Calculated properties

We ran r2SCAN meta-GGA on tetragonal Hf2Al3Ge3 (#115) and found that its bare plasma frequency ωpl is 4.66 eV, its vF,rms is 5.87 ×10⁵ m/s, its product of electrical resistivity ρ and carrier mean free path λ is 14.5 ×10⁻¹⁶ Ω m², its minimum plasma energy ħω_p is 4.48 eV, its largest intraband plasma frequency is 4.75 eV and its figure of merit ρλ along the optimal transport axis is 13.9 ×10⁻¹⁶ Ω m².
When monoclinic RbNiTc2O8 (#12) is calculated with r²SCAN+U, the E_f is -1.67 eV atom⁻¹.
We ran r2SCAN meta-GGA on tetragonal Ca3CdON2 (#123) and found that its me* in the ab plane is 0.56 mₑ and its electron effective mass along [001] is 4.5 mₑ.
When SrPdPtBi2 (P21/m) is calculated with r²SCAN+rVV10, the Pd 4d orbital occupancy per atom is 9.5, the barycentre of the filled part of the Pd 4d band referenced to the Fermi energy is -2.90 eV, the Pt 5d orbital occupancy per atom is 9.2, the barycentre of the filled part of the Pt 5d band referenced to the Fermi energy is -3.31 eV, the Bi 6s orbital occupancy per atom is 1.8 and the barycentre of the filled part of the Bi 6s band referenced to the Fermi energy is -11.24 eV.
We ran r2SCAN meta-GGA on Sr5Ni2Bi (I4/mcm) and found that its K0 is 28 GPa.
We ran r2SCAN meta-GGA on trigonal GaNbF6 (#149) and found that its F 2p orbital occupancy per atom is 5.5 and its occupied F 2p band centre relative to the VBM is -3.77 eV.
When cubic K2NaFeF6 (#225) is calculated with r²SCAN+U, the pressure derivative of the band gap is -5.4 meV/GPa, the theoretical hydrostatic deformation potential of the gap (dE_g/dlnV) is 0.28 eV, the theoretical volume deformation potential of the minimum direct band gap is 0.28 eV, the logarithmic derivative of the magnetic moment with respect to volume is 0.00 and the bulk modulus −V(∂P/∂V) is 50.7 GPa.
When orthorhombic Th3Ni4Si4 (#71) is calculated with r2SCAN meta-GGA, the perceptual lightness L* is 74, the colour parameter a* is -1, the CIE b* is 1 and the CIELAB chroma C* is 1.